First-principles data

Calculations on a hydrogen interstitial (Hᵢ) in Au₃TaSe₄ in P4̄3m with the study of a defect (r2SCAN+rVV10, against HSE06's band edges) yield a defect's formation energy in mid-gap, under the growth that favours it of 1.36 eV.
With the study of a defect (r2SCAN, against HSE06's band edges), we obtain for interstitial Ni in HfSiO4 in I41/amd a defect's formation energy in mid-gap, under the growth that favours it of 3.61 eV and a mid-gap cost of interstitial Ni from its element of 3.61 eV.
Calculations on Na on Hg's site in Hg2Nb2O7 in C2/c with the study of a defect (r2SCAN, against HSE06's band edges) yield a defect's formation energy in mid-gap, under the growth that favours it of 0.08 eV.
With the study of a defect (r2SCAN+rVV10, against HSE06's band edges, with one trapped carrier's self-interaction removed), we obtain for a sulfur-for-chlorine substitution (SCl) in ordered TlBr₀.₂₅Cl₀.₇₅ in Im3̄m a defect's formation energy in mid-gap, under the growth that favours it of 0.45 eV.